Simulation summary

KTP-type KCr(PO₄)F was studied in r²SCAN+U, where its modulus of rigidity equals 57 GPa and its modulus of elasticity in tension equals 141 GPa.
Within r²SCAN+rVV10, InSn4Te5 [R-3m] is found to have a modulus of rigidity of 24 GPa and a modulus of elasticity in tension of 63 GPa.